Simulation summary

Within perturbation theory (r2SCAN), monoclinic LaVN3 (space group No. 14) (temperature: 900, bands: hse06, carriers: electrons, doping: 19) is found to have a high-frequency dielectric constant used as input to AMSET of 7.3.
Within perturbation theory (r2SCAN), rhombohedral Ca3SnSe4 (space group No. 166) (temperature: 600, bands: hse06, carriers: holes, doping: 19) is found to have a high-frequency dielectric constant used as input to AMSET of 6.8.
Within perturbation theory (r2SCAN), Cu2Ga2Te3Se (space group C2) is found to have a high-frequency dielectric constant used as input to AMSET of 11.3.
tetragonal La2ZnO4 (space group No. 138) (temperature: 900, bands: hse06, carriers: electrons, doping: 19) was studied in perturbation theory (r2SCAN), where its high-frequency dielectric constant used as input to AMSET equals 4.7.
cubic ordered In0.125Al0.875As (space group No. 216) was studied in perturbation theory (r2SCAN), where its high-frequency dielectric constant used as input to AMSET equals 8.6.
Within perturbation theory (r2SCAN), orthorhombic MgB4 (space group No. 62) is found to have a high-frequency dielectric constant used as input to AMSET of 10.5.
Within perturbation theory (r2SCAN), monoclinic Cu2ZnSiTe2S2 (space group No. 5) is found to have a high-frequency dielectric constant used as input to AMSET of 8.8.
As2TeSe2 (space group C2/m) was studied in perturbation theory (r2SCAN), where its high-frequency dielectric constant used as input to AMSET equals 17.6.
tetragonal Zn2SiSe4 (space group No. 121) was studied in perturbation theory (r2SCAN), where its high-frequency dielectric constant used as input to AMSET equals 6.2.
Within perturbation theory (r2SCAN), Mg2InSbN4 (space group Pc) (temperature: 900, bands: hse06, carriers: electrons, doping: 19) is found to have a high-frequency dielectric constant used as input to AMSET of 5.4.
Within perturbation theory (r2SCAN), orthorhombic KAs (space group No. 19) is found to have a high-frequency dielectric constant used as input to AMSET of 6.5.
Within perturbation theory (r2SCAN), orthorhombic Cu3NbTe2Se2 (space group No. 35) is found to have a high-frequency dielectric constant used as input to AMSET of 8.0.
Within perturbation theory (r2SCAN), cubic Ge3P4 (space group No. 215) is found to have a high-frequency dielectric constant used as input to AMSET of 14.1.
Within perturbation theory (r2SCAN), triclinic Ba9Nb2O(CN2)N8 (space group No. 2) is found to have a high-frequency dielectric constant used as input to AMSET of 5.4.
cubic ordered GaSb0.75As0.25 (space group No. 215) (temperature: 900, bands: hse06, carriers: electrons, doping: 19) was studied in perturbation theory (r2SCAN), where its high-frequency dielectric constant used as input to AMSET equals 15.0.
Within perturbation theory (r2SCAN), orthorhombic HgCd2Se2S (space group No. 36) is found to have a high-frequency dielectric constant used as input to AMSET of 7.3.
GaSb was studied in perturbation theory (r2SCAN), where its high-frequency dielectric constant used as input to AMSET equals 15.2.
Within perturbation theory (r2SCAN+U), ilmenite-type CuVO3 (space group No. 148) is found to have a high-frequency dielectric constant used as input to AMSET of 11.8.
Within perturbation theory (r2SCAN), rhombohedral Ba3W2O9 (space group No. 167) is found to have a high-frequency dielectric constant used as input to AMSET of 3.9.
pseudobrookite MgTi2O5 was studied in perturbation theory (r2SCAN+U), where its high-frequency dielectric constant used as input to AMSET equals 4.6.
orthorhombic NaSb3O4Cl2 (space group No. 38) was studied in perturbation theory (r2SCAN), where its high-frequency dielectric constant used as input to AMSET equals 5.0.
Within perturbation theory (r2SCAN), monoclinic BiScSe3 (space group No. 11) is found to have a high-frequency dielectric constant used as input to AMSET of 10.1.
ZnBe3Se4 (space group P-43m) was studied in perturbation theory (r2SCAN), where its high-frequency dielectric constant used as input to AMSET equals 5.8.
Within perturbation theory (r2SCAN), tetragonal ordered Mg0.875Cd0.0625Zn0.0625O (space group No. 123) is found to have a high-frequency dielectric constant used as input to AMSET of 3.2.